First-principles data

formula	space group	case	method	remark	result
tantalum nitride	P-6m2, no. 187	beryllium diffusion via vacancies, substituting for N, as a complex with a vacant N site	PBEsol on r²SCAN geometries	not checked against measurements; may not be converged with the cell's size	solute-vacancy binding energy (positive if they attract) 0.72 eV
Ir diffusion in bulk hcp Ru	-	-	r²SCAN	this method missed its lab check	migration barrier of the pair of substitutional Ir and a vacancy on Ru sites 2.61 eV